Computed values

Calculations on the band of the Si-Cl stretch of Cl bonded to Si (the lower in wavenumber of 2 such; 2 modes per cell) at the reacting site after the step SiH2Cl2(g) → SiH2Cl* + Cl* (at the two atoms of one dimer (bare Si and bare C)) on (001) face of silicon (2×1 structure, rest of the surface covered with H) (2.4 nm² cell) with PBEsol (remark: the product may have lower forms; less sure, as it couples to atoms that were held) yield an intensity-weighted mean harmonic frequency of 512 cm⁻¹.